First-principles data

| Formula | Symmetry | Method | Result |
|---|---|---|---|
| Zr9Ni2P4 | P4/mbm, #127 | r2SCAN | pressure coefficient of the highest-frequency mode 4.3 cm-1/GPa; Grüneisen constant of the highest-frequency vibration 1.78; lowest Grüneisen parameter among modes from 50 cm-1 upward 0.9; incompressibility 146 GPa |
| BiSc6O12 | R-3, #148 | r2SCAN | pressure coefficient of the highest-frequency mode 7.8 cm-1/GPa; Grüneisen constant of the highest-frequency vibration 1.85; incompressibility 156 GPa |
| fluorite-type TmH2 | - | r2SCAN | pressure coefficient of the highest-frequency mode 12.6 cm-1/GPa; Grüneisen constant of the highest-frequency vibration 1.00; lowest Grüneisen parameter among modes from 50 cm-1 upward 1.0; incompressibility 95 GPa |
| Zn2Ge3O8 | P4332, #212 | r2SCAN | pressure coefficient of the highest-frequency mode 5.2 cm-1/GPa; Grüneisen constant of the highest-frequency vibration 1.10; lowest Grüneisen parameter among modes from 50 cm-1 upward -0.7; incompressibility 163 GPa |